DFT results

crystal; system; theory; remark; activation energy of the reverse reaction from the separately adsorbed products [eV]; transition-state energy relative to the gas-phase reactant [eV]
the reaction SiH2I2* → SiHI2* + H* on Co/Si-terminated CoSi(100) precovered with 1.9 (Cp) per nm²; 1.56 nm² cell; optB88-vdW//rev-vdW-DF2; the same calculation in rev-vdW-DF2 missed its lab check on clean surfaces' barriers; 0.33; -2.05